Calculated properties

According to PBE, Ba4AlFeNb2O12 (space group Amm2, #38) has a mean nearest-neighbour (NN) distance of aluminum for a coordination number of 6 of 2.014 angstrom.
At the PBE level, ordered Sc0.5Al0.25In0.25N (space group Cmmm, #65) shows a mean nearest-neighbour (NN) distance of aluminum for a coordination number of 6 of 2.132 angstrom.